* amorphous SiO2 on amorphous InGaZnO4, O atom (bonded to 1 O at 1.44 Å and 2 Ga at 1.93 to 2.11 Å; 4.2 Å from the defect's centre; 5.7 Å into the amorphous InGaZnO4 from the other interface) at interstitial O (charge 0; 6.2 Å into the amorphous InGaZnO4 from the interface) in a stack: HSE06 ΔSCF (remark: atoms' shifts narrowly missed their lab check; one small model of the interface; includes a wider rearrangement of the stack; atoms move off their sites) core-level O 1s binding-energy shift (relative to the same atom without the defect) 2.57 eV
* layer of (100)-oriented o-Hf0.5Zr0.5O2 with an amorphous SiO2 underlayer, O atom (bonded to 2 Hf at 2.05 to 2.59 Å and 2 Zr at 2.08 to 2.12 Å; 2.8 Å from the defect's centre; 2.9 Å into the orthorhombic Hf0.5Zr0.5O2 from the interface) at an O vacancy (charge 0; 4.5 Å into the orthorhombic Hf0.5Zr0.5O2 from the interface) in a stack: r²SCAN ΔSCF on HSE06 geometries (remark: atoms' shifts narrowly missed their lab check; one small model of the interface; the alloy is an ordered stand-in) core-level O 1s binding-energy shift (relative to the mean line inside the orthorhombic Hf0.5Zr0.5O2 without the defect) 0.09 eV
* amorphous Ga-Zn oxide (Ga:Zn = 1:2), O atom (neighbours Ga at 1.85 Å (which has 3 O), Ga at 1.90 Å (4 O), Ga at 1.90 Å (4 O); 1.91 Å from the defect) at an O vacancy holding one H (charge +1; as H on metal; the missing O was bonded to 3 Ga; nearest metals Ga at 1.8 Å, Ga at 1.9 Å, Ga at 2.5 Å, Zn at 3.4 Å and Zn at 3.6 Å): r²SCAN ΔSCF (remark: not checked against measurements; a learned potential made the glass; includes a lasting rearrangement of the glass; without the cell's charged background, about 0.2 eV higher per unit of positive charge) core-level O 1s binding-energy shift (relative to its element's mean in the defect-free film) 0.92 eV
* bare hexagonal La2O3(0001), O atom (bonded to H and C, and to La of the surface; donating an H bond to O) of intact adsorbed iPrOH, coverage 0.83 per nm²: PBEsol ΔSCF on r²SCAN+rVV10 geometries (remark: its lab check passed, but had no case like this; the substrate's O line converged slowly; a little less sure, as it converged slowly) core-level O 1s binding-energy shift (relative to the substrate's own line) 3.29 eV